{"formula": "surface reaction HCOOH_ads → HCOO_ads + H_ads on Mo(110) with 1.8 × 10¹⁴ cm⁻² of preadsorbed CH2CHCHCH2", "case": "surface cell area 1.12 nm²", "xc": "r2SCAN+rVV10//rev-vdW-DF2", "remark": "the same calculation in rev-vdW-DF2 missed its lab check on clean surfaces' barriers; the layer has a lower arrangement that the search missed; any barrier to entering the layer is left out", "TS energy vs. gas-phase reactant [eV]": -1.35}
{"formula": "elementary step CH3CH2OH* → CH3CH2O* + H* on EtCp-covered Rh(111) (1.9 EtCp nm⁻²)", "case": "surface cell area 1.57 nm²", "xc": "r2SCAN+rVV10//rev-vdW-DF2", "remark": "the same calculation in rev-vdW-DF2 missed its lab check on clean surfaces' barriers; any barrier to entering the layer is left out; the slab's lower magnetic state isn't used", "TS energy vs. gas-phase reactant [eV]": -0.06}
{"formula": "reaction BH3* → BH2* + H* on Ru(0001) precovered with 1.3 hfac per nm²", "case": "1.59 nm² cell, hfac: hexafluoroacetylacetonate", "xc": "optB88-vdW//rev-vdW-DF2", "remark": "the same calculation in rev-vdW-DF2 missed its lab check on clean surfaces' barriers; any barrier to entering the layer is left out", "TS energy vs. gas-phase reactant [eV]": -2.50}
{"formula": "IrH(PF3)4* → IrH(PF3)3* + PF3* on Ir(111) precovered with 5.0 O atoms/nm²", "case": "surface cell area 1.61 nm²", "xc": "r2SCAN+rVV10//rev-vdW-DF2", "remark": "the same calculation in rev-vdW-DF2 missed its lab check on clean surfaces' barriers; any barrier to entering the layer is left out; the saddle is mainly another motion than the bond's breaking", "TS energy vs. gas-phase reactant [eV]": -0.45}